We ran r²SCAN on Li_Ag (10-fold site) in monoclinic Ag3Te2 [P2] (1 out of 18) and found that its density of states within about 0.4 eV of the Fermi level is 0.472 states/eV per atom.
We ran PBEsol on Ir_Nb in orthorhombic La3NbO7 [Cmcm] (1 out of 4) and found that its net spin moment of the cell is 2 μB and its largest spin moment on one atom is 0.883 μB.